Relaxed structures from a DFT study of these cases:
- P on Si's site with added H near the interface of nitrided SiO2 on the polar faces of 4H-SiC
- P on Si's site near the interface of nitrided SiO2 on the polar faces of 4H-SiC

They can include metastable forms and reference structures, such as a clean host or a free molecule. Learned potentials proposed many of the starting structures, and made any amorphous part.

A periodic cell (C83H4N13O62PSi121, charge +2), relaxed in r2SCAN:
284
Lattice="11.0972 0 0 -0.4268 11.089 0 -0.4669 -0.38 26.8402" pbc="T T T"
C 7.983 0.699 0.549
C 2.025 2.056 0.715
C 3.286 7.287 0.7
C 0.208 7.946 0.692
C 10.128 2.936 0.798
C 6.342 6.512 0.757
N 5.004 1.373 0.926
C 1.214 5.055 0.866
N 8.374 8.783 0.89
N 5.404 9.562 0.869
N 2.448 10.246 0.944
N 10.542 10.968 0.9
N 7.094 3.603 0.974
N 4.192 4.28 0.975
N 9.25 5.821 1.01
Si 9.727 1.132 1.306
Si 5.028 7.849 1.278
Si 1.993 8.548 1.332
Si 10.045 9.286 1.293
Si 7.102 10.004 1.25
Si 1.575 0.321 1.356
Si 6.679 1.899 1.35
Si 3.756 2.584 1.359
Si 0.762 3.328 1.423
Si 8.775 4.132 1.428
Si 5.841 4.773 1.433
Si 2.944 5.511 1.424
Si 8.049 7.073 1.403
Si 4.138 10.754 1.358
Si -0.159 6.246 1.466
C 9.682 1.129 3.216
C 6.708 1.852 3.246
C 4.994 7.768 3.2
C 1.992 8.493 3.233
C 10.124 9.235 3.213
C 7.128 10.024 3.187
C 1.577 0.374 3.252
C 3.712 2.587 3.261
C 0.745 3.329 3.295
C 8.83 4.083 3.301
C 5.855 4.823 3.304
C 2.881 5.559 3.297
C -0.12 6.282 3.321
C 7.98 7.052 3.282
C 4.141 10.728 3.251
Si 8.836 10.482 3.839
Si 6.276 0.135 3.872
Si 3.286 0.865 3.885
Si 0.299 1.6 3.878
Si 8.406 2.348 3.884
Si 5.425 3.085 3.894
Si 2.453 3.824 3.908
Si 10.546 4.555 3.917
Si 7.556 5.324 3.917
Si 4.583 6.058 3.899
Si 1.591 6.781 3.902
Si 9.689 7.534 3.9
Si 6.699 8.293 3.854
Si 3.71 9.001 3.857
Si 0.721 9.734 3.867
C 6.276 0.132 5.782
C 3.29 0.868 5.788
C 0.299 1.601 5.779
C 8.411 2.345 5.785
C 5.431 3.088 5.791
C 2.446 3.828 5.8
C 10.548 4.562 5.805
C 7.557 5.319 5.806
C 4.579 6.058 5.796
C 1.587 6.784 5.8
C 9.688 7.531 5.795
C 6.694 8.277 5.772
C 3.711 8.998 5.774
C 0.726 9.731 5.773
C 8.835 10.475 5.755
Si 1.581 0.365 6.384
Si 9.688 1.105 6.382
Si 6.706 1.854 6.406
Si 3.727 2.594 6.401
Si 0.735 3.328 6.399
Si 8.832 4.078 6.397
Si 5.851 4.818 6.411
Si 2.875 5.557 6.405
Si -0.129 6.297 6.398
Si 7.978 7.044 6.407
Si 4.994 7.778 6.406
Si 2.008 8.507 6.405
Si 10.116 9.252 6.396
Si 7.128 9.993 6.395
Si 4.142 10.724 6.399
C 1.584 0.36 8.278
C 9.688 1.1 8.275
C 6.706 1.857 8.309
C 3.732 2.597 8.294
C 0.735 3.329 8.295
C 8.827 4.082 8.283
C 5.847 4.815 8.313
C 2.876 5.556 8.3
C -0.133 6.3 8.289
C 7.98 7.04 8.315
C 4.992 7.772 8.313
C 2.006 8.506 8.319
C 10.118 9.255 8.305
C 7.128 9.989 8.304
C 4.142 10.722 8.31
Si -0.118 -0.109 8.913
Si 7.986 0.624 8.925
Si 4.998 1.362 8.929
Si 2.034 2.073 8.878
Si 10.092 2.832 8.86
Si 7.13 3.587 8.928
Si 4.144 4.32 8.938
Si 1.162 5.085 8.881
Si 9.266 5.798 8.919
Si 6.271 6.54 8.934
Si 3.288 7.274 8.939
Si 0.291 8.015 8.926
Si 8.412 8.767 8.928
Si 5.422 9.49 8.935
Si 2.434 10.232 8.929
C 10.085 2.829 10.722
C -0.111 -0.103 10.837
C 7.988 0.628 10.837
C 4.993 1.362 10.839
C 2.043 2.058 10.758
C 7.136 3.593 10.836
C 1.161 5.093 10.759
C 9.269 5.795 10.838
C 6.273 6.539 10.844
C 8.419 8.774 10.844
C 4.144 4.32 10.865
C 3.277 7.268 10.871
C 0.281 8.01 10.857
C 5.418 9.48 10.852
C 2.43 10.227 10.86
Si 0.727 3.321 11.154
Si 9.705 1.14 11.43
Si 6.7 1.869 11.44
Si 8.862 4.056 11.432
Si 7.987 7.041 11.428
Si 1.985 8.502 11.436
Si 10.124 9.276 11.439
Si 1.588 0.379 11.46
Si 3.704 2.589 11.46
Si 5.863 4.816 11.474
Si 2.843 5.532 11.468
Si -0.125 6.266 11.463
Si 4.989 7.749 11.481
Si 7.124 9.997 11.453
Si 4.15 10.726 11.452
C 0.734 3.298 12.888
C 9.725 1.164 13.342
C 6.683 1.879 13.319
C 7.997 7.058 13.302
C 3.673 2.593 13.386
C 8.899 4.044 13.365
C 5.898 4.825 13.408
C 2.819 5.506 13.429
C 4.958 7.718 13.42
C 1.938 8.525 13.374
C 10.166 9.314 13.405
C 7.127 10 13.353
C 4.147 10.709 13.358
C 1.582 0.343 13.533
C -0.134 6.242 13.461
Si 0.337 1.821 13.925
Si 8.4 2.354 13.938
Si 2.206 3.715 13.901
Si -0.383 4.355 13.91
Si 7.661 5.323 13.927
Si 3.708 8.998 13.925
Si 6.27 0.161 13.963
Si 3.35 0.868 14.034
Si 5.421 3.115 14.004
Si 4.555 5.956 14.047
Si 1.556 6.732 13.998
Si 9.669 7.563 13.955
Si 6.699 8.261 13.98
P 0.715 9.719 14.025
Si 8.804 10.568 13.965
C 0.727 3.289 15.219
O 7.945 5.453 15.546
H 6.705 8.242 15.462
O 8.397 2.184 15.577
O 3.493 8.933 15.552
O 8.569 10.734 15.602
N 6.307 0.406 15.707
O 3.645 0.945 15.656
O 4.453 5.661 15.709
N 9.49 7.782 15.663
N 0.727 9.377 15.71
N 5.373 3.102 15.765
N 1.756 6.743 15.935
H 2.646 6.227 16.058
Si 7.928 0.754 16.223
Si 5.063 1.461 16.324
H 0.707 3.258 16.308
Si 2.155 8.52 16.335
Si 8.945 6.339 16.444
O 10.336 5.478 16.73
Si 10.424 8.807 16.672
Si 5.013 4.487 16.752
Si 0.554 6.25 17.279
O 0.093 7.75 17.647
O 6.126 5.216 17.68
O 7.914 0.871 17.795
O 8.204 6.827 17.756
O 2.582 8.528 17.847
O 9.808 9.74 17.811
O 4.898 1.529 17.933
O 3.917 3.945 17.85
Si 6.861 6.376 18.543
O 1.157 5.68 18.656
O 5.93 7.69 18.705
O 0.282 0.687 18.843
Si 4 2.605 18.792
O 2.509 2.028 18.998
Si 10.022 10.5 19.239
Si 7.616 0.388 19.308
O 6.009 10.356 19.338
Si 2.462 8.91 19.422
O 2.079 10.473 19.422
Si 1.709 0.789 19.619
Si 5.533 8.853 19.774
O 8.565 10.806 19.78
O 7.443 5.807 19.922
O 3.94 8.783 20.024
O 10.139 6.239 20.115
Si 0.676 6.399 20.101
O 1.413 7.862 20.087
O 7.439 1.744 20.154
O 4.649 2.832 20.235
O -0.36 9.829 20.559
Si 8.8 5.532 20.771
O 8.938 3.909 20.879
O 1.384 0.902 21.208
O 6.238 8.45 21.156
Si 7.936 2.72 21.368
O 1.199 5.667 21.428
Si 5.141 2.634 21.768
O 6.564 3.399 21.919
Si 0.205 10.683 21.856
O 5.448 1.087 22.158
O 8.565 6.176 22.216
O 7.577 10.449 22.156
O 8.675 1.844 22.511
Si 6.603 9.22 22.522
O 10.511 0.015 22.793
O 3.986 3.137 22.759
O 1.275 9.908 22.788
Si 8.96 0.328 23.019
Si 1.299 5.787 23.043
O 5.294 9.816 23.246
Si 5.274 0.248 23.537
Si 7.724 6.629 23.506
O 2.352 6.933 23.457
O 7.342 8.186 23.47
O 1.834 4.374 23.573
O 6.393 5.722 23.66
O -0.106 6.132 23.742
O 3.71 0.245 23.853
Si 3.191 3.664 24.058
Si 2.041 10.365 24.158
O 8.604 0 24.577
O 4.598 7.325 24.71
O 6.13 0.872 24.782
O 4.206 4.684 24.794
Si 5.302 5.867 24.835
O 8.631 6.537 24.817
Si 3.002 7.537 24.802
O 2.588 9.074 24.932
O 1.499 0.132 25.117
O 2.656 2.529 25.077
Si 10.118 6.05 25.106
O -0.054 2.16 25.204
O 8.266 2.362 25.348
Si 7.591 0.865 25.52
O 9.975 4.467 25.462
Si 1.421 1.652 25.679
Si 9.731 2.907 25.818
O 2.523 6.71 26.122
O -0.289 7.142 26.125
O 6.143 5.861 26.209
H 0.79 4.681 26.615

A periodic cell (C83H4N13O62PSi121, charge +1, net moment 1 μB), relaxed in r2SCAN:
284
Lattice="11.0972 0 0 -0.4268 11.089 0 -0.4669 -0.38 26.8402" pbc="T T T"
C 7.975 0.698 0.543
C 2.02 2.058 0.708
C 3.279 7.291 0.704
C 0.201 7.948 0.697
C 10.121 2.936 0.791
C 6.337 6.514 0.76
N 4.998 1.374 0.92
C 1.207 5.057 0.859
N 8.368 8.783 0.887
N 5.398 9.562 0.864
N 2.442 10.246 0.938
N 10.535 10.968 0.893
N 7.088 3.604 0.968
N 4.187 4.282 0.97
N 9.245 5.823 1.007
Si 7.096 10.003 1.249
Si 9.72 1.132 1.301
Si 6.672 1.899 1.347
Si 5.022 7.851 1.281
Si 1.986 8.549 1.338
Si 10.039 9.287 1.295
Si 1.569 0.322 1.352
Si 3.751 2.585 1.356
Si 0.756 3.329 1.417
Si 8.77 4.133 1.425
Si 5.836 4.773 1.432
Si 2.938 5.512 1.421
Si 8.044 7.074 1.404
Si 4.132 10.754 1.355
Si -0.164 6.247 1.467
C 1.572 0.374 3.244
C 9.676 1.129 3.207
C 6.703 1.852 3.24
C 4.989 7.768 3.197
C 1.986 8.494 3.232
C 10.119 9.236 3.209
C 7.122 10.024 3.181
C 4.136 10.729 3.245
C 3.707 2.587 3.254
C 0.739 3.329 3.286
C 8.825 4.083 3.295
C 5.85 4.823 3.3
C 2.876 5.559 3.291
C -0.125 6.282 3.317
C 7.976 7.053 3.279
Si 8.83 10.483 3.837
Si 6.271 0.135 3.869
Si 3.281 0.865 3.882
Si 0.293 1.6 3.874
Si 8.4 2.348 3.881
Si 5.42 3.084 3.892
Si 2.447 3.823 3.904
Si 10.541 4.555 3.915
Si 7.551 5.323 3.915
Si 4.578 6.057 3.898
Si 1.586 6.781 3.902
Si 9.685 7.534 3.899
Si 6.695 8.293 3.853
Si 3.705 9.002 3.857
Si 0.715 9.735 3.866
C 8.83 10.475 5.747
C 6.272 0.131 5.775
C 3.285 0.866 5.78
C 0.294 1.6 5.769
C 8.406 2.344 5.778
C 5.427 3.086 5.785
C 2.443 3.826 5.792
C 10.544 4.56 5.797
C 7.553 5.318 5.799
C 4.576 6.056 5.789
C 1.584 6.783 5.794
C 9.684 7.53 5.788
C 6.692 8.277 5.764
C 3.708 8.998 5.767
C 0.722 9.73 5.767
Si 1.576 0.365 6.382
Si 9.684 1.104 6.38
Si 6.702 1.853 6.405
Si 3.722 2.592 6.4
Si 0.731 3.326 6.395
Si 8.828 4.076 6.396
Si 5.848 4.816 6.41
Si 2.872 5.555 6.405
Si -0.132 6.295 6.398
Si 7.974 7.044 6.406
Si 4.992 7.778 6.403
Si 2.004 8.506 6.405
Si 10.111 9.252 6.394
Si 7.124 9.992 6.394
Si 4.139 10.723 6.397
C 1.58 0.359 8.269
C 9.685 1.097 8.267
C 6.703 1.854 8.302
C 3.728 2.594 8.286
C 0.732 3.325 8.281
C 8.824 4.079 8.274
C 5.845 4.813 8.305
C 2.875 5.553 8.29
C -0.136 6.298 8.28
C 7.977 7.038 8.306
C 4.992 7.771 8.3
C 2.003 8.505 8.31
C 10.113 9.254 8.293
C 7.125 9.987 8.297
C 4.14 10.72 8.3
Si -0.121 -0.113 8.912
Si 7.982 0.622 8.923
Si 4.995 1.358 8.928
Si 2.03 2.07 8.876
Si 10.091 2.83 8.857
Si 7.127 3.585 8.926
Si 4.142 4.316 8.939
Si 1.159 5.08 8.877
Si 9.263 5.796 8.919
Si 6.269 6.537 8.932
Si 3.289 7.272 8.935
Si 0.285 8.015 8.923
Si 8.409 8.764 8.926
Si 5.418 9.488 8.933
Si 2.431 10.232 8.926
C 10.085 2.825 10.714
C 1.159 5.079 10.743
C -0.114 -0.106 10.831
C 7.986 0.624 10.83
C 4.99 1.356 10.833
C 2.04 2.053 10.752
C 7.134 3.588 10.828
C 9.27 5.793 10.821
C 6.273 6.535 10.837
C 3.288 7.268 10.848
C 0.267 8.016 10.835
C 8.413 8.77 10.838
C 5.415 9.477 10.845
C 2.427 10.225 10.839
C 4.142 4.317 10.853
Si 0.728 3.318 11.155
Si 9.704 1.137 11.427
Si 6.697 1.865 11.436
Si 8.864 4.057 11.424
Si 7.99 7.032 11.425
Si 1.976 8.483 11.429
Si 10.121 9.271 11.438
Si 7.119 9.993 11.45
Si 1.588 0.371 11.461
Si 3.701 2.589 11.456
Si 5.859 4.81 11.47
Si 2.828 5.543 11.475
Si -0.105 6.268 11.468
Si 4.987 7.744 11.475
Si 4.14 10.717 11.451
C 0.737 3.298 12.887
C 9.722 1.157 13.335
C 6.68 1.871 13.313
C 8.9 4.035 13.348
C 7.991 7.05 13.299
C 1.941 8.579 13.336
C 7.122 9.994 13.348
C 3.672 2.58 13.378
C 5.904 4.816 13.403
C 2.851 5.468 13.431
C -0.179 6.223 13.439
C 4.953 7.711 13.41
C 10.16 9.304 13.401
C 4.143 10.698 13.361
C 1.573 0.342 13.529
Si 1.558 6.759 13.644
Si 0.337 1.819 13.92
Si 8.399 2.35 13.924
Si 2.209 3.712 13.91
Si -0.384 4.357 13.909
Si 7.669 5.312 13.925
Si 3.698 8.985 13.937
Si 6.263 0.154 13.958
Si 3.343 0.859 14.028
Si 5.416 3.108 13.997
Si 9.666 7.548 13.959
Si 6.693 8.252 13.973
P 0.712 9.711 14.036
Si 8.802 10.559 13.96
Si 4.562 5.948 14.052
C 0.72 3.276 15.216
O 7.977 5.418 15.543
H 6.699 8.236 15.455
O 8.39 2.185 15.566
O 3.485 8.872 15.558
O 8.557 10.734 15.594
N 6.3 0.403 15.706
O 3.638 0.941 15.653
O 4.516 5.673 15.715
N 9.491 7.749 15.666
N 0.712 9.34 15.7
N 5.37 3.093 15.762
H 2.682 6.202 16.147
Si 7.922 0.757 16.212
N 1.816 6.742 16.182
Si 5.053 1.456 16.322
H 0.695 3.245 16.305
Si 9.003 6.284 16.441
Si 2.141 8.481 16.362
Si 5.031 4.483 16.748
Si 10.427 8.767 16.68
O 10.391 5.446 16.753
Si 0.597 6.241 17.339
O 6.15 5.18 17.7
O 0.041 7.723 17.705
O 7.912 0.89 17.786
O 3.927 3.949 17.85
O 8.269 6.743 17.77
O 9.772 9.723 17.797
O 4.886 1.526 17.936
O 2.44 8.892 17.858
Si 6.909 6.34 18.537
O 1.123 5.653 18.748
O 6.025 7.688 18.671
O 0.438 0.577 18.77
Si 4.023 2.623 18.806
O 2.541 2.056 19.095
Si 10.075 10.485 19.201
Si 7.666 0.414 19.307
O 6.098 10.34 19.353
Si 2.486 8.977 19.465
Si 1.753 0.805 19.703
Si 5.591 8.831 19.739
O 9.089 -0.157 19.775
O 2.219 10.54 19.772
O 7.45 5.798 19.948
O 3.998 8.717 19.928
Si 0.678 6.435 20.137
O 1.462 7.879 20.098
O 7.448 1.765 20.159
O 4.711 2.876 20.232
O 10.136 6.3 20.186
O -0.351 9.805 20.545
Si 8.81 5.548 20.799
O 8.967 3.923 20.907
O 1.223 0.974 21.237
O 6.236 8.42 21.153
Si 7.964 2.725 21.376
O 1.198 5.695 21.462
Si 5.167 2.658 21.77
Si 0.168 10.674 21.849
O 6.6 3.399 21.957
O 7.541 10.452 22.123
O 5.448 1.104 22.153
O 8.552 6.174 22.249
O 8.709 1.825 22.503
Si 6.579 9.216 22.505
O 10.472 -0.092 22.823
O 4.002 3.163 22.757
O 1.28 9.932 22.765
Si 8.939 0.3 23.008
Si 1.292 5.801 23.066
O 5.269 9.821 23.224
Si 5.264 0.257 23.523
Si 7.708 6.647 23.521
O 2.345 6.948 23.476
O 7.324 8.204 23.477
O 1.832 4.385 23.589
O 6.376 5.74 23.668
O 3.7 0.267 23.837
O -0.115 6.138 23.763
Si 3.193 3.673 24.056
Si 2.034 10.384 24.138
O 8.563 -0.021 24.563
O 4.591 7.342 24.732
O 6.111 0.872 24.78
O 4.196 4.697 24.805
Si 5.289 5.88 24.845
O 8.614 6.56 24.835
Si 2.995 7.56 24.813
O 2.588 9.1 24.922
O 1.49 0.143 25.104
O 2.658 2.532 25.07
Si 10.098 6.055 25.117
O -0.056 2.175 25.198
O 8.263 2.348 25.337
Si 7.574 0.858 25.514
O 9.945 4.469 25.458
Si 1.419 1.66 25.671
Si 9.721 2.906 25.812
O 2.507 6.734 26.128
O -0.298 7.143 26.132
O 6.139 5.865 26.212
H 0.782 4.685 26.608

A periodic cell (C83H4N13O62PSi121, charge +2), relaxed in HSE06:
284
Lattice="11.0972 0 0 -0.4268 11.089 0 -0.4669 -0.38 26.8402" pbc="T T T"
C 7.988 0.696 0.566
C 2.031 2.057 0.732
C 3.289 7.289 0.711
C 0.205 7.941 0.701
C 10.13 2.934 0.822
C 6.339 6.513 0.768
C 1.214 5.055 0.888
N 8.374 8.782 0.915
N 5.406 9.562 0.895
N 10.544 10.965 0.923
N 5.007 1.372 0.952
N 7.096 3.603 0.998
N 4.195 4.28 1
N 9.248 5.82 1.036
N 2.45 10.244 0.967
Si 9.73 1.129 1.326
Si 5.028 7.85 1.303
Si 1.991 8.546 1.349
Si 10.046 9.283 1.313
Si 7.104 10.003 1.273
Si 1.578 0.319 1.375
Si 6.682 1.898 1.37
Si 3.761 2.584 1.381
Si 0.766 3.327 1.442
Si 2.947 5.512 1.442
Si 8.047 7.073 1.422
Si 4.14 10.753 1.382
Si 8.775 4.131 1.451
Si 5.843 4.773 1.453
Si -0.161 6.245 1.486
C 9.683 1.128 3.232
C 4.993 7.768 3.219
C 1.992 8.492 3.248
C 10.125 9.233 3.228
C 7.129 10.024 3.204
C 1.578 0.374 3.267
C 6.71 1.851 3.262
C 3.713 2.586 3.279
C 0.746 3.328 3.311
C 8.831 4.082 3.32
C 5.856 4.824 3.322
C 2.882 5.559 3.313
C -0.12 6.282 3.339
C 7.978 7.052 3.298
C 4.142 10.728 3.271
Si 6.277 0.135 3.887
Si 3.287 0.864 3.899
Si 0.299 1.599 3.892
Si 8.407 2.347 3.898
Si 5.427 3.084 3.907
Si 2.454 3.824 3.921
Si 10.547 4.554 3.931
Si 7.556 5.324 3.931
Si 4.583 6.058 3.914
Si 1.591 6.781 3.916
Si 9.688 7.533 3.913
Si 6.698 8.294 3.869
Si 3.709 9 3.871
Si 0.721 9.734 3.879
Si 8.837 10.481 3.852
C 6.276 0.132 5.793
C 3.29 0.867 5.798
C 0.299 1.601 5.788
C 8.411 2.345 5.795
C 5.432 3.087 5.801
C 2.447 3.828 5.81
C 10.548 4.561 5.815
C 7.556 5.319 5.816
C 4.579 6.057 5.806
C 1.587 6.784 5.81
C 9.687 7.531 5.804
C 6.694 8.277 5.782
C 3.71 8.998 5.784
C 0.726 9.73 5.782
C 8.835 10.474 5.764
Si 1.581 0.364 6.39
Si 9.688 1.104 6.388
Si 6.706 1.854 6.413
Si 3.727 2.594 6.407
Si 0.735 3.328 6.405
Si 8.832 4.077 6.403
Si 5.851 4.817 6.418
Si 2.876 5.557 6.412
Si -0.129 6.297 6.404
Si 7.977 7.045 6.414
Si 4.994 7.778 6.413
Si 2.007 8.507 6.413
Si 10.116 9.252 6.403
Si 7.128 9.993 6.402
Si 4.142 10.723 6.406
C 1.583 0.359 8.28
C 9.688 1.098 8.277
C 6.705 1.857 8.312
C 3.732 2.597 8.297
C 0.735 3.328 8.299
C 8.825 4.082 8.285
C 5.846 4.815 8.316
C 2.876 5.556 8.302
C -0.135 6.301 8.291
C 7.98 7.04 8.319
C 4.991 7.772 8.316
C 2.005 8.506 8.323
C 10.118 9.254 8.308
C 7.127 9.989 8.307
C 4.142 10.722 8.313
Si -0.119 -0.11 8.913
Si 7.985 0.624 8.925
Si 4.998 1.361 8.929
Si 2.034 2.071 8.876
Si 10.09 2.831 8.856
Si 7.129 3.587 8.928
Si 4.144 4.319 8.938
Si 1.161 5.086 8.878
Si 9.265 5.797 8.919
Si 6.27 6.539 8.934
Si 3.287 7.274 8.94
Si 0.29 8.014 8.927
Si 8.411 8.767 8.928
Si 5.421 9.49 8.935
Si 2.433 10.232 8.93
C 10.082 2.828 10.714
C -0.112 -0.103 10.833
C 7.987 0.628 10.832
C 4.992 1.362 10.834
C 2.043 2.056 10.752
C 7.135 3.593 10.832
C 1.161 5.095 10.753
C 9.268 5.794 10.834
C 6.271 6.539 10.84
C 8.417 8.775 10.839
C 5.416 9.478 10.848
C 4.143 4.32 10.861
C 3.276 7.267 10.867
C 0.279 8.009 10.853
C 2.428 10.226 10.856
Si 0.726 3.32 11.134
Si 9.703 1.139 11.421
Si 6.699 1.869 11.431
Si 8.861 4.055 11.425
Si 7.986 7.041 11.418
Si 1.983 8.5 11.428
Si 10.122 9.276 11.432
Si 7.121 9.998 11.444
Si 4.148 10.725 11.444
Si 1.587 0.379 11.457
Si 3.703 2.59 11.452
Si 5.862 4.816 11.468
Si 2.841 5.531 11.462
Si -0.127 6.265 11.457
Si 4.988 7.747 11.475
C 0.732 3.297 12.866
C 9.725 1.163 13.331
C 6.681 1.881 13.307
C 7.996 7.059 13.289
C 7.123 10 13.34
C 4.145 10.708 13.346
C 3.67 2.595 13.374
C 8.9 4.043 13.352
C 5.898 4.825 13.399
C 2.815 5.504 13.419
C -0.137 6.241 13.45
C 4.955 7.715 13.41
C 1.932 8.526 13.361
C 10.165 9.316 13.392
C 1.578 0.34 13.518
Si 6.267 0.163 13.948
Si 0.337 1.821 13.902
Si 8.399 2.353 13.923
Si 2.201 3.714 13.88
Si -0.383 4.353 13.89
Si 7.663 5.324 13.912
Si 9.667 7.564 13.94
Si 3.703 8.996 13.91
Si 3.348 0.868 14.017
Si 5.417 3.114 13.993
Si 4.552 5.951 14.037
Si 1.553 6.732 13.986
Si 6.697 8.261 13.964
P 0.712 9.718 14.007
Si 8.799 10.568 13.951
C 0.725 3.286 15.188
H 6.705 8.244 15.445
O 7.955 5.456 15.526
O 3.484 8.928 15.533
O 3.645 0.947 15.635
O 8.395 2.182 15.559
N 9.488 7.786 15.647
O 8.561 10.735 15.584
N 6.302 0.412 15.688
O 4.441 5.651 15.696
N 0.724 9.373 15.68
N 5.367 3.103 15.752
N 1.756 6.742 15.918
H 2.649 6.233 16.038
Si 7.923 0.756 16.202
Si 5.059 1.464 16.304
H 0.706 3.252 16.276
Si 2.145 8.518 16.311
Si 8.95 6.341 16.426
Si 10.429 8.81 16.649
Si 5.011 4.486 16.742
O 10.342 5.483 16.708
Si 0.555 6.252 17.263
O 0.1 7.753 17.618
O 6.124 5.224 17.66
O 8.206 6.822 17.737
O 7.906 0.871 17.773
O 2.567 8.549 17.822
O 9.844 9.751 17.794
O 4.89 1.526 17.91
O 3.931 3.942 17.852
Si 6.866 6.374 18.529
O 1.147 5.686 18.644
O 5.941 7.687 18.703
O 0.272 0.703 18.842
Si 3.999 2.595 18.781
O 2.505 2.024 18.973
Si 10.026 10.506 19.227
Si 7.614 0.376 19.28
O 6.004 10.351 19.31
Si 2.452 8.915 19.397
O 2.066 10.476 19.413
Si 1.704 0.795 19.608
O 8.555 10.776 19.739
Si 5.527 8.855 19.757
O 7.452 5.804 19.904
O 3.932 8.782 19.987
O 7.447 1.722 20.14
O 10.139 6.228 20.114
Si 0.671 6.403 20.091
O 1.403 7.868 20.059
O 4.633 2.793 20.233
O -0.361 9.856 20.559
O 8.934 3.892 20.849
Si 8.8 5.514 20.759
O 1.391 0.919 21.195
O 6.214 8.475 21.15
Si 7.931 2.708 21.346
O 1.196 5.695 21.428
Si 5.14 2.621 21.763
O 6.559 3.393 21.882
Si 0.207 10.711 21.853
O 5.459 1.086 22.18
O 8.56 6.132 22.213
O 7.608 10.434 22.151
O 8.656 1.843 22.504
Si 6.617 9.221 22.514
O 10.517 0.053 22.788
O 4 3.132 22.763
O 1.273 9.941 22.792
Si 8.962 0.335 23.017
Si 1.3 5.786 23.044
O 5.332 9.825 23.268
O 7.358 8.165 23.433
O 1.848 4.368 23.539
Si 7.732 6.612 23.5
O 2.343 6.929 23.476
Si 5.292 0.248 23.557
O 6.399 5.716 23.683
O -0.096 6.111 23.766
O 3.729 0.231 23.87
Si 3.197 3.666 24.051
Si 2.043 10.374 24.164
O 8.603 0.008 24.573
O 4.591 7.326 24.701
O 6.138 0.875 24.805
O 4.202 4.691 24.789
Si 5.297 5.872 24.844
O 8.642 6.538 24.808
Si 2.999 7.539 24.812
O 2.57 9.071 24.93
O 1.513 0.147 25.128
O 2.654 2.545 25.08
Si 10.121 6.047 25.123
O -0.045 2.174 25.232
O 8.28 2.357 25.37
Si 7.601 0.864 25.533
O 9.97 4.471 25.495
Si 1.431 1.663 25.694
Si 9.738 2.91 25.845
O 2.542 6.729 26.147
O 6.113 5.875 26.23
O -0.299 7.136 26.151
H 0.785 4.68 26.638
